When a C atom (in C16H40N4Ta; bonded to 3 H and C; one of 9 alike) of reacted Ta(NtBu)(NEt2)3 (turned into C16H40N4Ta (with H from the slab, on O)) on monoclinic HfO2(-111) hydroxylated to 2.3 bridged and 2.3 terminal OH groups/nm² (coverage = 0.57/nm2) is calculated with PBEsol ΔSCF on r2SCAN+rVV10 geometries (remark: not checked against measurements; other products may be lower), the core-level C 1s binding-energy shift (relative to C bonded to 3 H and C in gaseous Ta(NtBu)(NEt2)3, a mean over 9 such atoms) is -0.12 eV.
When an N atom (in C2H6N; bonded to 2 C, and to 2 Pt of the surface) of the adsorbed product of the step Ti(NMe2)4 → Ti(NMe2)3* + NMe2* on Pt(111) (clean surface) (coverage = 0.94/nm2) is calculated with r2SCAN ΔSCF on r2SCAN+rVV10 geometries (remark: not checked against measurements; the program warned about the relaxation's electronic state; the product may have lower forms), the N 1s binding energy shift with respect to N bound to 2 C and one Ti in gas-phase TDMAT (work function of the adsorbate-free surface added) is 1.43 eV, the initial-state part of the N 1s shift (relative to N bonded to 2 C and Ti in gaseous Ti(NMe2)4, after adding the adsorbate-free surface's work function) is 4.42 eV and the final-state (screening) part of the N 1s shift (relative to N bonded to 2 C and Ti in gaseous Ti(NMe2)4, after adding the adsorbate-free surface's work function) is -2.99 eV.